Computed values

| compound | system | method | remark | ΔG°(25 °C) [kJ/mol] |
|---|---|---|---|---|
| aqueous conversion of [Mg(HO2)(OH)(H2O)3] (trigonal bipyramidal, singlet, ligand bound by 1 O, protonated at O) to [Mg(HO2)(OH)(H2O)2] (trigonal bipyramidal, singlet, ligand bound by 1 O and 1 OH, protonated at coordinated O) | balanced by liquid water; ligand, in any protonation state: peroxide | PBE0-D3(BJ)/SMD//B3LYP-D4 with no outer waters | not checked against measurements | 1.2 |
| aqueous conversion of [Ba(C2H4O7P2)(H2O)6]²⁻ (distorted capped square antiprismatic, singlet, ligand bound by 3 phosphoryl O, protonated at alcohol O) to [Ba(C2H4O7P2)(H2O)5]²⁻ (dodecahedral, singlet, ligand bound by 3 phosphoryl O, protonated at alcohol O) | balanced by liquid water; ligand, in any protonation state: 1-hydroxyethane-1,1-diphosphonate | PBE0-D3(BJ)/SMD//B3LYP-D4 with no outer waters | not checked against measurements | 9.9 |
| the aqueous conversion of [Zr(O2)(H2O)6]²⁺ (distorted dodecahedral, singlet, ligand bound by 2 O) to [Zr(HO2)(OH)(H2O)5]²⁺ (dodecahedral, singlet, ligand bound by 1 O and 1 OH, protonated at coordinated O) | balanced by liquid water; ligand, in any protonation state: peroxide | r2SCAN-D4/SMD//B3LYP-D4 with no outer waters | not checked against measurements | 9.1 |
| aqueous conversion of [VOCl2(OH)(H2O)]⁻ (distorted trigonal bipyramidal, doublet) to [VOCl2(OH)]⁻ (tetrahedral, doublet) | water gained or lost referenced to the liquid | r2SCAN-D4/SMD//B3LYP-D4 with no outer waters | not checked against measurements | 16.5 |
| the aqueous conversion of [Fe(C2H8N2)(OH)(H2O)3]²⁺ (octahedral, sextet, ligand bound by 2 amine N) to [Fe(C2H8N2)(OH)(H2O)2]²⁺ (trigonal bipyramidal, sextet, ligand bound by 2 amine N) | balanced by liquid water; ligand, in any protonation state: ethylenediamine | r2SCAN-D4/SMD//B3LYP-D4 with no outer waters | not checked against measurements | 20.3 |
| the aqueous conversion of [Zn(HO2)3(H2O)2]⁻ (trigonal bipyramidal, singlet, ligand bound by 3 O, protonated at O ×3) to [Zn(HO2)2(H2O2)(OH)]⁻ (tetrahedral, singlet, ligand bound by 2 O and 1 OH, protonated at O ×3 and coordinated O) | balanced by liquid water; ligand, in any protonation state: peroxide | ωB97M-V/SMD//B3LYP-D4 with no outer waters | not checked against measurements | -6.4 |
| aqueous conversion of [MoO2(PO4)(OH)(H2O)]²⁻ (distorted octahedral, singlet, ligand bound by 2 phosphoryl O) to [MoO3(HPO4)(H2O)]²⁻ (octahedral, singlet, ligand bound by 2 phosphoryl O, protonated at phosphoryl O) | balanced by liquid water; ligand, in any protonation state: phosphate | r2SCAN-D4/SMD//B3LYP-D4 with no outer waters | not checked against measurements | 4.0 |
| aqueous conversion of [Cu(C2H8N2)(H2O)3]²⁺ (square pyramidal, doublet, ligand bound by 2 amine N) to [Cu(C2H8N2)(H2O)2]²⁺ (square planar, doublet, ligand bound by 2 amine N) | balanced by liquid water; ligand, in any protonation state: ethylenediamine | PBE0-D3(BJ)/SMD//B3LYP-D4 with no outer waters | not checked against measurements | 12.0 |
| the aqueous conversion of [Ge(H2PO4)(OH)3(H2O)] (trigonal bipyramidal, singlet, ligand bound by 1 phosphoryl O, protonated at phosphoryl O ×2) to [Ge(H2PO4)(OH)3(H2O)2] (octahedral, singlet, ligand bound by 1 phosphoryl O, protonated at phosphoryl O ×2) | balanced by liquid water; ligand, in any protonation state: phosphate | ωB97M-V/SMD//B3LYP-D4 with no outer waters | not checked against measurements | 26.2 |
| the aqueous conversion of [Ce(C2H5NO2)(OH)(H2O)5]³⁺ (distorted dodecahedral, singlet, ligand bound by 2 carboxyl O, protonated at amine N) to [Ce(C2H5NO2)(OH)(H2O)6]³⁺ (tricapped trigonal prismatic, singlet, ligand bound by 2 carboxyl O, protonated at amine N) | balanced by liquid water; ligand, in any protonation state: glycinate | LC-ωPBE-D3(BJ)/SMD//B3LYP-D4 with no outer waters | not checked against measurements | 11.2 |
| aqueous conversion of [ZrF(OH)2(H2O)4]⁺ (pentagonal bipyramidal, singlet) to [ZrF(OH)2(H2O)5]⁺ (dodecahedral, singlet) | water gained or lost referenced to the liquid | PBE0-D3(BJ)/SMD//B3LYP-D4 with no outer waters | not checked against measurements | 26.7 |
| the aqueous conversion of [NbOF2(OH)2(H2O)]⁻ (distorted octahedral, singlet) to [NbOF2(OH)2]⁻ (square pyramidal, singlet) | balanced by liquid water | LC-ωPBE-D3(BJ)/SMD//B3LYP-D4 with no outer waters | not checked against measurements | -2.0 |